[DFT (r2SCAN)] Cu3Al in Pmmn, Cu on Al's site paired with one Al vacancy, with the a axis shorter than b (remark: not checked against measurements; its lowest form is Cu vacancy plus 2 × Cu on Al's site): binding energy of the complex for Cu vacancy and 2 × Cu on Al's site (positive if bound) = 0.07 eV
[rev-vdW-DF2] substitutional Nb on the W site with an adjacent H adatom in freestanding single-layer 2H-WSe2 (remark: the same atoms are lower as another defect; not checked against measurements): binding energy of the complex for neutral defects (positive if bound) = 1.37 eV
[hybrid DFT (HSE06)] mixed W/S divacancy in a suspended 2H-WS2 monolayer (remark: not checked against measurements): binding energy of the complex for neutral defects (positive if bound) = 2.14 eV
[hybrid DFT (HSE06)] vacancy of Se beside a vacancy of Se across the layer in free-standing monolayer GeSe (puckered) (remark: the same atoms are lower as another defect; not checked against measurements): binding energy of the complex for neutral defects (positive if bound) = 0.53 eV
[hybrid DFT (HSE06)] a vacancy of Mo beside a vacancy of Te in free-standing monolayer 2H-MoTe2 (remark: not checked against measurements): binding energy of the complex for neutral defects (positive if bound) = 1.88 eV
[r2SCAN+rVV10] Ti on Mo's site beside O on S's site in free-standing monolayer 2H-MoS2 (remark: not checked against measurements): binding energy of the complex for neutral defects (positive if bound) = 0.46 eV
[hybrid DFT (HSE06)] vacancy–substitutional complex V_Se–Cr_Mo in a freestanding 2H-MoSe2 sheet (remark: not checked against measurements): binding energy of the complex for neutral defects (positive if bound) = 0.54 eV
[rev-vdW-DF2] O on N's site beside a vacancy of N in free-standing monolayer h-BN (remark: depends on the cell's size; not checked against measurements): binding energy of the complex for neutral defects (positive if bound) = 2.91 eV
[DFT (r2SCAN)] RuSi (ruthenium monosilicide) in #221, V_Ru-V_Si divacancy (remark: not checked against measurements): binding energy of the complex for Si vacancy and Ru vacancy (positive if bound) = -0.31 eV
[RPBE] PtAl in #198, substitutional Pt on the Al sublattice paired with a single Al vacancy (remark: not checked against measurements): binding energy of the complex for Al vacancy and Pt on Al's site (positive if bound) = 0.27 eV
[DFT (r2SCAN)] CoSi2 (cobalt disilicide) in #225, substitutional Co on the Si sublattice paired with a single Si vacancy (remark: not checked against measurements; its lowest form is 2 × Si vacancy plus Co interstitial): binding energy of the complex for 2 × Si vacancy and Co interstitial (positive if bound) = 0.87 eV
[r2SCAN+rVV10] intra-sublayer S divacancy in free-standing 1T-phase monolayer SnS2 (remark: the same atoms are lower as another defect; not checked against measurements): binding energy of the complex for neutral defects (positive if bound) = 0.58 eV
[RPBE] Pt2Si in I4/mmm, Pt on Si's site paired with one Si vacancy (remark: not checked against measurements): binding energy of the complex for Si vacancy and Pt on Si's site (positive if bound) = -0.15 eV
[DFT (PBEsol)] Hf2Si (dihafnium silicide) in #140, substitutional Hf on the Si sublattice paired with a single Si vacancy (remark: not checked against measurements): binding energy of the complex for Si vacancy and Hf on Si's site (positive if bound) = 0.79 eV
[RPBE] Zr3Al in #221, V_Zr-V_Al divacancy (remark: not checked against measurements): binding energy of the complex for Al vacancy and Zr vacancy (positive if bound) = 0.17 eV
[DFT (r2SCAN)] Mo3Si (trimolybdenum silicide) in #223, substitutional Mo on the Si sublattice paired with a single Si vacancy (remark: not checked against measurements): binding energy of the complex for Si vacancy and Mo on Si's site (positive if bound) = 0.01 eV
[DFT (r2SCAN)] Al2Ca in Fd-3m, Ca on Al's site paired with one Al vacancy (remark: not checked against measurements): binding energy of the complex for Al vacancy and Ca on Al's site (positive if bound) = 0.31 eV
[DFT (PBEsol)] Al3Li in Pm-3m, Al-Li divacancy (remark: not checked against measurements; its lowest form is 2 × Li vacancy plus Li on Al's site): binding energy of the complex for Li vacancy and Al vacancy (positive if bound) = 0.00 eV
[RPBE] NiAl (nickel monoaluminide) in #221, V_Ni-V_Al divacancy (remark: not checked against measurements; its lowest form is 2 × Ni vacancy plus Ni on Al's site): binding energy of the complex for 2 × Ni vacancy and Ni on Al's site (positive if bound) = 0.20 eV
[hybrid DFT (HSE06)] vacancy of S beside a vacancy of S across the layer in free-standing monolayer GeS (puckered) (remark: depends on the cell's size; not checked against measurements): binding energy of the complex for neutral defects (positive if bound) = 0.38 eV
[DFT (r2SCAN)] Ni3Si (trinickel silicide) in #221, substitutional Ni on the Si sublattice paired with a single Si vacancy (remark: not checked against measurements; uses lower magnetic states in which it wasn't relaxed): binding energy of the complex for Si vacancy and Ni on Si's site (positive if bound) = 0.07 eV